the gas-phase protolysis NiCp2 + CH3CH2OH → Ni(CH3CH2O)Cp + CpH
functional: PBE0-D3(BJ)//ωB97X-D3(BJ)
remark: the same calculation in ωB97M-V missed its lab check on transition metals' reaction enthalpies
reaction enthalpy at 298 K: 91.8 kJ/mol

gas-phase oxidative addition WCp2 + N2H4 → W(NH2)2Cp2
functional: r2SCAN-D4//ωB97X-D3(BJ)
remark: the same calculation in ωB97M-V missed its lab check on transition metals' reaction enthalpies; strong spin-orbit coupling is left out
reaction enthalpy at 298 K: -257.9 kJ/mol

subsurface interstitial F under the Si/Ti-terminated TiSi(210) surface, axes b < c < a, 1.0 F atoms/nm², most stable site 2.15 to 4.3 Å deep
functional: BEEF-vdW on rescaled rev-vdW-DF2 geometries
remark: the same calculation in rev-vdW-DF2 missed its lab check on pure metals
absorption energy (F taken from gaseous HF minus ½ H2, negative if exothermic): 1.99 eV
energy relative to F on the surface: 3.46 eV

solid V(C10H21O)3O (C10H21O has SMILES CC(C)(C)C(C)([O-])C(C)(C)C), molecular crystal in C2/c with Z = 4 in the primitive cell, ordered approximant of a disordered structure
functional: r2SCAN+rVV10//rev-vdW-DF2
remark: the same calculation in rev-vdW-DF2 missed its lab check on differences between like compounds
static sublimation energy (no vibrations): 165.2 kJ/mol
sublimation enthalpy at 298 K (estimated as the static energy minus 2RT): 160.2 kJ/mol